Simulation summary

[optB88-vdW//rev-vdW-DF2] SiCl on Si-terminated t-WSi2(112), A = 1.24 nm² (remark: not checked against measurements): average formation energy per adsorbate at a coverage of 0.8 nm⁻², relative to gas-phase SiH4, HCl and H2 = -1.08 eV, average formation energy per adsorbate at a coverage of 3.2 nm⁻², relative to gas-phase SiH4, HCl and H2 = -1.23 eV, average formation energy per adsorbate at a coverage of 8.0 nm⁻², relative to gas-phase SiH4, HCl and H2 = -1.18 eV
[LAK on r²SCAN geometries] indium gallium oxide (amorphous, 1 In per 1 Ga), Ga atom (neighbours O at 1.81, 1.83 and 1.90 Å; nearest metal Ga at 2.88 Å; 1.77 Å from the defect) with the most spin in its sphere at an O vacancy (charge +1; the missing O was bonded to 1 In and 2 Ga; nearest metals Ga at 1.8 Å, Ga at 1.9 Å, In at 2.3 Å, In at 3.5 Å and Ga at 3.6 Å) (remark: not checked against measurements; a learned potential made the glass; the isotropic part lacks core polarization; this form is never the stable one in HSE06): isotropic hyperfine coupling a_iso of gallium-69 = 1078 MHz, smallest-magnitude principal value of the ⁶⁹Ga hyperfine tensor = 1017 MHz, principal ⁶⁹Ga hyperfine coupling constant of intermediate magnitude = 1022 MHz, ⁶⁹Ga hyperfine coupling A_zz (largest-magnitude principal value) = 1194 MHz
[DFT-r2SCAN] NbP in I41md, free-standing 0.5 nm thick (100) film, 3 atomic layers, 300 K, current along [001] (remark: not checked against measurements; magnetic here, unlike the bulk, perhaps spuriously; functionals differ widely on its moments): ballistic conductance per unit width = 1.37 G₀/nm, ballistic conductance per unit area = 0.212 ×10¹⁵ S/m², ballistic conductance per unit area relative to bulk = 8.37, conductivity relative to bulk at the same constant relaxation time = 3.82, G↑/(G↑ + G↓) in the ballistic limit (↑ = majority spin) = 59 %
[DFT-r2SCAN] W at the bcc Mo Σ11 (113)[1-10] symmetric tilt boundary, Γ = 1/0.99 atoms/nm² (remark: not checked against measurements): energy change on moving the solute from a substitutional site in bulk Mo to its most stable site on either fracture surface = -0.01 eV
[DFT-r2SCAN] RuAl (CsCl prototype), Σ5 (310)[001] symmetric tilt GB, Sn on Al site, Γ = 1/0.84 atoms/nm² (remark: not checked against measurements): effect of solute on work of separation, per solute atom, Rice-Wang (positive = cohesion-enhancing, negative = embrittling), without solute rearrangement to other surface sites = -0.85 eV, ΔW_sep (solute at its as-cleaved surface site) = -0.16 J/m2, as-cleaved fracture-surface segregation energy relative to substitutional solute in bulk RuAl (negative = attractive) = -0.90 eV
[PBEsol on rescaled r²SCAN geometries] titanium disilicide (TiSi2) in Cmcm, interstitial oxygen (O_i) diffusion (remark: not checked against measurements; reaching this path from the most stable site may cost more): classical migration barrier in the [001] direction (no zero-point correction) = 0.67 eV, E_m along [001] (incl. r2SCAN ZPE) = 0.64 eV
[DFT-r2SCAN] amorphous indium gallium zinc oxide with an atomic ratio of In:Ga:Zn = 10:1:1, O atom (bonded to 4 In; 3.18 Å from the defect) at interstitial H (charge -1; as a hydroxyl; nearest metals In at 2.4 Å, In at 2.5 Å, In at 2.6 Å, In at 2.9 Å and In at 3.1 Å) (remark: not checked against measurements; a learned potential made the glass; it may ionize in a larger cell; metals trap two of the electrons, and in HSE06 such forms are almost never as stable as charge +1; without the cell's charged background, about 0.2 eV higher per unit of positive charge; with the core hole its sign may differ): initial-state O 1s core-level binding energy shift relative to the O average in the defect-free film = 0.43 eV, initial-state ΔBE(O 1s) vs. the same atom without the defect = -0.17 eV
[CCSD(T)//ωB97X-D3(BJ)] gaseous BHCl, name: chlorohydridoboron: adiabatic ionization potential = 7.54 eV
[binary-encounter-Bethe (BEB) theory on Hartree-Fock orbitals with an ωB97M-V threshold] gaseous SiF3(acac), name: (acetylacetonato)trifluorosilane (remark: not checked against measurements): electron-impact ionisation rate coefficient for Maxwellian electrons at kT = 2 eV = 1.4e-16 m³/s, electron-impact ionisation rate coefficient for Maxwellian electrons at kT = 3 eV = 1.4e-15 m³/s, electron-impact ionisation rate coefficient for Maxwellian electrons at kT = 5 eV = 1.2e-14 m³/s, electron-impact ionisation rate coefficient for Maxwellian electrons at kT = 10 eV = 8.1e-14 m³/s
[ωB97M(2)//PBE0-D3(BJ)] gas-phase reaction Co(acac)(cod) + H2 → CoH(cod) + Hacac, acac: acetylacetonato, cod: 1,5-cyclooctadiene (remark: not checked against measurements; a ground state's spin is unsure): reaction enthalpy at 298 K = 194.8 kJ/mol
[r²SCAN-D4//ωB97X-D3(BJ)] ionizing electron–ZrCl3(NH2) collision producing ZrCl3 + NH2⁺ + 2e in the gas phase (remark: not checked against measurements): 0 K thermochemical threshold energy = 15.20 eV
[rev-vdW-DF2//r²SCAN+rVV10] otherwise H-saturated Ge(001)(2×1), reaction Ge2H6(g) → GeH3* + GeH3* (dissociative adsorption; GeH3 goes to the Sn atom and GeH3 to the Ge atom) at the two atoms of one dimer (bare Ge and bare Sn), surface supercell of 2.56 nm² (remark: not checked against measurements; other bonds change too; the product isn't quite the equation's): reaction energy relative to the separated reactants = -0.29 eV
[r²SCAN+rVV10] CoAl/Al0.67Sc0.33N/CoAl stack in short circuit ((0001)-oriented wurtzite film, Al-terminated (001) electrodes), 8 cation layers thick, ordered alloy with zigzag minority-cation chains, CsCl-type CoAl strained to match the film, abrupt interfaces, single domain (remark: not checked against measurements): normalized out-of-plane polarization P/P_bulk in the middle of the film = 104 %
[RPBE on rescaled r²SCAN geometries] OsAl in Pm-3m, Cl trapped at a vacancy of Os, Cl next to 8 Al and 5 Os, including the vacancy's formation, Cl taken from Cl2 gas, removed Os referred to the pure element (remark: not checked against measurements): solution energy E_sol excluding zero-point energy = 3.15 eV, solution energy E_sol with r²SCAN ZPE = 3.16 eV
[HISS] O interstitial near the amorphous HfO2/amorphous SiO2 interface, 0.7 Å into the amorphous SiO2 from interface 2, bonded to 1 Hf + 1 Si at charge 0, bonded to 2 Hf + 1 Si at charge -2, Fermi level at the VBM of amorphous HfO2, against O2 molecules (remark: one site in one model; its depth differs with its charge; not checked against measurements): defect formation energy E_f for q = -2 = 5.25 eV
[DFT-PBEsol] perovskite CaTiO3 with 1 Mg for Ti and 1 O vacancy in 8 formula units, lowest arrangement found, stress-free, space group P1, pseudocubic axes a ≤ b ≤ c (remark: the same calculation in r2SCAN+rVV10 missed its lab check; the cell is polar, so this may be a frozen ferroelectric's response): soft-mode wavenumber along a = 88 cm-1, frequency of the b-polarised soft phonon = 83 cm-1, frequency of the soft mode polarized along c = 52 cm-1, soft-mode dielectric strength normalised to the sum over all polar phonons (E ∥ a) = 0.12, ratio of the soft-mode dielectric strength to the ionic permittivity along b = 0.43, relative weight of the soft mode in the phonon part of the permittivity (E ∥ c) = 0.38
[DFT (LDA)] polar orthorhombic (Pca2_1) ZrO2, Ca on 3.12% of cation sites, compensating O vacancies on 1.56% of O sites, uncompensated O vacancies on 3.12% of O sites, cell and ions relaxed to zero stress, single Zr31CaO61 SQS cell, single-domain state, 1 along the long axis, 3 along P measured from the fluorite phase (remark: not checked against measurements): elastic tensor component C44 = 77 GPa, elastic tensor component C55 = 80 GPa, elastic tensor component C66 = 111 GPa
[rev-vdW-DF2] a parallel bilayer of SnS2 on GaS sliding from AbbA BcA to AbbA CaB stacking, sites lettered from the bottom, anions in capitals, strained to a common lattice (remark: not checked against measurements; sensitive to the choice of valence shells): interlayer binding energy (in AbbA BcA stacking) = 16.24 meV/Å², sliding barrier (out of AbbA BcA stacking) = 15.69 meV per unit cell, sliding barrier per area (out of AbbA BcA stacking) = 1.371 meV/Å², sliding barrier (out of AbbA CaB stacking) = 12.69 meV per unit cell, peak interlayer shear stress (out of AbbA BcA stacking) = 309 MPa
[DFT-r2SCAN] amorphous indium gallium zinc oxide with an atomic ratio of In:Ga:Zn = 4:1:1, In atom (bonded to 6 O; to 5 O without the defect; 2.34 Å from the defect) at interstitial H (charge -1; as a hydroxyl; nearest metals In at 2.3 Å, Zn at 2.4 Å, In at 2.5 Å, Zn at 2.5 Å and In at 2.7 Å) (remark: such values missed their lab check, which had only other elements; a learned potential made the glass; it may ionize in a larger cell; metals trap two of the electrons, and in HSE06 such forms are almost never as stable as charge +1; the sign means little, as η is near 1): ¹¹⁵In NQCC (C_Q) = -245 MHz, quadrupolar asymmetry = 0.98
[r²SCAN-D4//ωB97X-D3(BJ)] dissociative electron ionisation of an isolated TaI3 molecule giving neutral TaI2, I⁺ and 2 outgoing electrons (remark: not checked against measurements; includes a large, rough spin-orbit shift; a ground state's spin is unsure): 0 K thermochemical threshold energy = 13.81 eV
[r²SCAN-D4//PBE0-D3(BJ)] gas-phase reaction Co(nacnac)3 → Co(nacnac)2 + nacnac, nacnac: N,N'-dimethyl-2,4-pentanediiminato (remark: not checked against measurements; the functionals disagree widely): enthalpy of bond dissociation at 298 K = 153.2 kJ/mol
[harmonic transition-state theory on optB88-vdW//rev-vdW-DF2] the reaction Ti(NH)Cl4* → Ti(NH)Cl3* + Cl* on N/Ti-terminated TiN(100) (remark: the same calculation in rev-vdW-DF2 missed its lab check on barriers): log10 of the forward rate constant in s⁻¹ at 200 °C = 7.5, log10 of the forward rate constant in s⁻¹ at 300 °C = 8.4, log10 of the forward rate constant in s⁻¹ at 400 °C = 9.1, base-10 logarithm of the per-site reverse rate constant in s⁻¹ at 300 °C and unit coverages = 1.7
[ωB97M-V/C-PCM//B3LYP-D4] Si-N bond-breaking reaction in wet etching of silicon nitride by aqueous H3PO4 plus H3O⁺ (cluster model Si(OH)3-NHSiH3), reactants plus 3 explicit H2O, preformed etchant complex conc. 1 M, associative mechanism (remark: this method missed its lab check; ωB97M-V's Si-N barriers are far below those from measured etch rates): maximum Gibbs energy rise from the reactants or any minimum to a later transition state at 25 °C = 31.8 kJ/mol, log10(k_Eyring/s⁻¹) per bond at 25 °C with 1 mol/L pre-associated etchant = 7.2
[r²SCAN+rVV10] amorphous SiO2 surface with an OH density of 4.1 nm⁻², reaction O-H* + Ru(C6H6)(chd) → O-Ru(C6H6)(chd·H)* (Ru(C6H6)(chd) = (benzene)(1,3-cyclohexadiene)ruthenium) at a full inhibitor layer of (dimethylamino)trimethylsilane (bound by SiMe3(NMe2) + H* → SiC3H9* + C2H7N; 2.8 per nm²), less one molecule per cell,, supercell area of 1.45 nm² (remark: an unconfirmed saddle; one patch of a glass that a learned potential made; the slab has a lower form): reacting H-C distance at the transition state = 1.12 Å, reacting Ru-O distance at the transition state = 2.95 Å, reacting O-H distance at the transition state = 2.47 Å, reacting Ru-C distance at the transition state = 2.60 Å
[DFT-r2SCAN] ruthenium interstitial in amorphous Ru50Ta50, inserted into the largest voids, then relaxed, average over sites (remark: a learned potential made the glass): net atomic charge of Ru at its resting site from Bader analysis = -0.83 e, Ru Bader volume at the local minimum = 16.8 Å^3, local moment on the Ru atom at its resting site = 0.0 μ_B, equilibrium distance between Ru and the closest atom = 2.46 Å
[r²SCAN+rVV10] rutile phase of TiO2, (001) film of P42/mnm symmetry, in-plane lattice interpolated 50% of the way from unstrained to RuO2, rutile prototype axes a ≤ b (remark: not checked against measurements): lattice parameter a = 4.525 Å, unit cell parameter b = 4.525 Å, unit cell parameter c = 2.977 Å, formula unit volume V_fu = 30.47 Å^3
[ωB97X-D3(BJ)] gaseous Bi(vinyl)2⁻, singlet, anion of: divinylbismuth: r(Bi-C) (center to ligand) = 2.224 Å, bond angle ∠(C–Bi–C) = 91 degrees
[HSE06 ΔSCF] SiO2 on Si(111), Si atom (bonded to 1 O at 1.67 Å and 3 Si at 2.32 to 2.38 Å; 5.4 Å from the defect's centre; 0.8 Å into the Si from the interface) at interstitial H (charge +1; 1.2 Å into the amorphous SiO2 from the interface) in a stack (remark: atoms' shifts narrowly missed their lab check; one small model of the interface; a lower structure may be missing; the frozen core made Si's shifts 12% too large in test molecules): Si 2p core-level shift relative to the same atom in the defect-free structure = 0.39 eV
[ωB97M-V//ωB97X-D3(BJ)] gaseous SiBr3SiBr2 (remark: not checked against measurements): adiabatic ionization potential = 7.29 eV
[DFT-r2SCAN] amorphous In-Ga-Zn oxide (In:Ga:Zn = 1:1:4), O atom (bonded to 1 In, 1 Ga and 1 Zn; to 1 In, 1 Ga and 2 Zn without the defect; 3.53 Å from the defect) at interstitial H (charge +1; as a hydroxyl; nearest metals Ga at 2.5 Å, Zn at 2.5 Å, Zn at 2.5 Å, Zn at 2.6 Å and Zn at 2.9 Å) (remark: such values missed their lab check; a learned potential made the glass; the sign means little, as η is near 1): nuclear quadrupole coupling constant C_Q of ¹⁷O = 2.96 MHz, quadrupolar asymmetry = 0.91
[HSE06 on r²SCAN geometries] amorphous indium gallium zinc oxide with an atomic ratio of In:Ga:Zn = 4:2:3, Zn atom (bonded to 4 O; 2.55 Å from the defect) at an O vacancy holding one H (charge -1; as H on metal; the missing O was bonded to 1 In, 1 Ga and 2 Zn; nearest metals In at 1.4 Å, In at 2.1 Å, In at 2.1 Å, Zn at 3.0 Å and Ga at 3.4 Å) (remark: such values missed their lab check; a learned potential made the glass; metals trap two of the electrons, and in HSE06 such forms are almost never as stable as charge +1): C_Q(⁶⁷Zn) = 45.9 MHz
[DFT-PBEsol] rutile phase of TiO2, (110) film at +1% biaxial strain, space group Imma, the ideal rutile cell's axes a ≤ b (remark: the same calculation in r2SCAN+rVV10 missed its lab check; r2SCAN+rVV10 missed a lab check of how strain shifts anatase's soft mode; undoped rutile TiO2 comes out much too soft): soft-mode wavenumber along a = 83 cm-1, frequency of the b-polarised soft phonon = 83 cm-1, frequency of the soft mode polarized along c = 21 cm-1, soft-mode dielectric strength normalised to the sum over all polar phonons (E ∥ a) = 0.28, ratio of the soft-mode dielectric strength to the ionic permittivity along b = 0.28, relative weight of the soft mode in the phonon part of the permittivity (E ∥ c) = 0.20